Calculated properties

When the reaction CHCHCHCC* → CHCHCH* + C2* on Si-terminated PtSi(011) (axes b < a < c) is calculated with RPBE//rev-vdW-DF2 (remark: not checked against measurements; the surface itself rearranges), the energy change of the surface reaction, each species adsorbed on its own is 1.09 eV.
We ran transition-state theory on optB88-vdW//r²SCAN+rVV10 on the reaction [C2H3O2]* + Hf(NEtMe)4 → NEtMe* + [C2H3O2]Hf(NEtMe)3* (Hf(NEtMe)4 = tetrakis(ethylmethylamido)hafnium) at a full inhibitor layer of acetic acid (bound by AcOH → C2H3O2* + ½ H2; 7.4 per nm²), less one molecule per cell, on clean W(110) (1.48 nm² cell, gas at 10 Pa) (remark: not checked against measurements; from a constrained structure, not a true saddle; the final products' energy is unknown; with estimated vibrations) and found that its log10 of the net rate per site in s⁻¹ at 150 °C, ignoring competing reactions is -50.4, its log10 of the net rate per site in s⁻¹ at 250 °C, ignoring competing reactions is -42.1 and its log10 of the net rate per site in s⁻¹ at 350 °C, ignoring competing reactions is -36.5.
We ran rev-vdW-DF2 on substitutional Ti at a top-layer Sc site of the Sc-terminated ScSi(010) surface (axes c < a < b) (remark: this method missed its lab check on pure metals) and found that its ΔE_sub (Ti from Ti(s), Sc to Sc(s)) is 0.79 eV and its E_seg (vs. equivalent site 4.8 Å deep, negative when this site is preferred) is 0.34 eV.
When Cu on Hf's site in monoclinic HfO2 [P21/c] (charge -3, atom: O with 3 Hf at 2.04 to 2.15 Å, 3.1 Å from the defect) is calculated with r²SCAN, the net Bader charge on O in the ground state is -1.31 e and the Δq_Bader(O) relative to the pristine bulk is 0.05 e.